Q: What does transition-state theory on optB88-vdW//r²SCAN+rVV10 give for tris(methylcyclopentadienyl)yttrium adsorbed on a full inhibitor layer of aniline (bound by aniline → C6H6N* + ½ H2; 4.5 per nm²), less one molecule per cell, on clean (100)-oriented TiN surface (1.78 nm² periodic slab model) (remark: not checked against measurements; with estimated vibrations)?
A: The Arrhenius activation energy of molecular desorption (250 °C) is 0.92 eV, the log10 of the rate constant of molecular desorption in s⁻¹ (150 °C) is 7.3, the log10 of the rate constant of molecular desorption in s⁻¹ (250 °C) is 9.4 and the log10 of the rate constant of molecular desorption in s⁻¹ (350 °C) is 10.8.

Q: What does r²SCAN+rVV10 give for H2 adsorbed on methylated amorphous SiO2 (a model of SiOCH), with 2.8 Si-CH3 and 1.4 OH per nm², carrying the product of O-H* + Mo(NMe2)4 → O-Mo(NMe2)3* + HNMe2 (1.45 nm² periodic slab model) (remark: a bond of the adsorbed molecule is much longer than in the gas; one patch of a glass that a learned potential made; the slab may have a lower form)?
A: The shortest distance from the molecule's H to the surface's Mo is 1.73 Å, the elongation of the molecule's most stretched H-H bond on adsorption is 28 % and the net Bader charge of the adsorbed molecule is -0.19 e.

Task: estimate the RPBE//r²SCAN+rVV10 result for the reaction Mo(CO)6 → Mo(CO)5* + CO* on W(110) with a (2×1) overlayer of 0.5 ML O in threefold hollow sites (1.13 nm² periodic slab model) (remark: not checked against measurements).
Answer: reaction energy (from the separated reactants to the adsorbed products, with the surface annealed) 1.03 eV

Q: What does transition-state theory on optB88-vdW//r²SCAN+rVV10 give for the reaction HfCp(NMe2)3 → Hf(C5H5)(NMe2)2* + NMe2* (with further changes of bonds; HfCp(NMe2)3 = (cyclopentadienyl)tris(dimethylamido)hafnium) on bare NiSi(010) surface, indexed in Pnma with b as the shortest axis (1.13 nm² supercell, gas pressure 10 Pa) (remark: r2SCAN+rVV10 missed its lab check on sticking probabilities; crowded by its periodic images; the slab has a lower form)?
A: The log10 of the rate constant of the reaction from the adsorbed state in s⁻¹ (250 °C) is 9.7.

Q: What does transition-state theory on optB88-vdW//r²SCAN+rVV10 give for the reaction Hf(NMe2)4 → C8H23HfN4* + H* (by C-H scission; Hf(NMe2)4 = tetrakis(dimethylamido)hafnium) at a full inhibitor layer of butanal (bound by butanal → C4H7O* + H*; 3.8 per nm²), less one molecule per cell, on bare C54-phase TiSi2(001) (1.57 nm² supercell, gas pressure 10 Pa) (remark: not checked against measurements; the inhibitors move aside, over an unknown barrier; the slab has a lower form; with estimated vibrations)?
A: The Arrhenius activation energy of the reaction from the adsorbed state (250 °C) is 1.19 eV, the log10 of the rate constant of the reaction from the adsorbed state in s⁻¹ (250 °C) is -3.4 and the log10 of the reaction probability per collision (250 °C) is -10.1.

Q: What does transition-state theory on optB88-vdW//r²SCAN+rVV10 give for the reaction GaCl3 → GaCl2* + Cl* at a full inhibitor layer of aniline (bound by aniline + OH* → C6H6N* + H2O; 4.5 per nm²) on amorphous Al2O3 with 7.2 OH/nm² (1.11 nm² supercell, gas pressure 10 Pa) (remark: not checked against measurements; one patch of a glass that a learned potential made; the slab has a lower form; with estimated vibrations)?
A: The log10 of the rate constant of the reaction from the adsorbed state in s⁻¹ (250 °C) is 2.6.

Task: estimate the rev-vdW-DF2//r²SCAN+rVV10 result for the reaction N-H* + Hf(OtBu)4 → N-Hf(OtBu)3* + tBuOH (Hf(OtBu)4 = tetrakis(tert-butoxo)hafnium) on amorphous Si2N2O with 1.7 NH2, 3.4 OH and 3.4 NH per nm² (1.18 nm² cell) (remark: not checked against measurements; its edge-sharing tetrahedra may be unusually reactive; one patch of a glass that a learned potential made; the slab has a lower form).
Answer: reaction energy (from the separated reactants to the adsorbed products) -0.78 eV, reaction energy (from the separated reactants to the separated products) 0.03 eV, reaction energy (from the separated reactants to the separated products, with the surface annealed) -0.11 eV and desorption energy of the gaseous product 0.81 eV

Task: estimate the r²SCAN+rVV10 result for the reaction C4H9S* + H2O → BuSH + OH* at a full inhibitor layer of butanethiol (bound by BuSH → C4H9S* + ½ H2; 5.4 per nm²) on clean Pt(111) (1.67 nm² periodic slab model) (remark: the reference surface relaxed to a lower form).
Answer: Bader charge of the reacting S atom at the transition state -0.06 e, Bader charge of the reacting O atom at the transition state -1.05 e and Bader charge of the reacting H atom at the transition state 0.21 e